formula; space group; system; functional; result
CsTiO6I; P312; -; r2SCAN+D3(BJ); static dielectric constant ε0 9.3
WMoRuPt; Ama2; on the lattice of NbMoRuPt; HSEsol+SOC; density of states within about 0.2 eV of the Fermi energy 0.439 states/eV per atom